DFT results

AgP$_2$Se$_6$Tm (P$\bar{3}$1c, trigonal) | r²SCAN+rVV10 and r²SCAN | strongest infrared line wavenumber 435 cm-1 | intensity of the strongest IR band 1199 km/mol | summed IR intensity ΣI_IR 1768 km/mol | highest polar longitudinal optical phonon frequency 454 cm-1